Simulation summary

bare (100) face of TiN vs. amorphous SiO<sub>2</sub> with 4.1 OH per nm², initial uptake of dicarbonyl(cyclopentadienyl)(ethyl)ruthenium with no inhibitor, precursor at 10 Pa | transition-state theory on r²SCAN+rVV10 (no better than guessing on published processes) (remark: this method missed its lab check on sticking probabilities; first steps on ideal surfaces, not a film's selectivity; one patch of a glass that a learned potential made; the limits are for a further step that takes 1 s or no time; the slab has a lower form; this approach missed its lab check on selectivity; uptake on SiO2 is rough; uptake on TiN(100) may be too high) | lower limit of the base-10 logarithm of the rate of uptake on TiN(100) relative to that on SiO<sub>2</sub> at 250 °C 4.7 | lower limit of the base-10 logarithm of the rate of uptake on TiN(100) relative to that on SiO<sub>2</sub> at 350 °C 4.1 | upper limit of the base-10 logarithm of the uptake rate on TiN(100) relative to SiO<sub>2</sub> at 250 °C 6.1 | upper limit of the base-10 logarithm of the uptake rate on TiN(100) relative to SiO<sub>2</sub> at 350 °C 5.6